Calculated properties

Al2Co2Si(0001) slab [#164]; the study of adsorption in HSE06 (starting from r2SCAN's structures); O adsorption energy (HSE06) -1.033 eV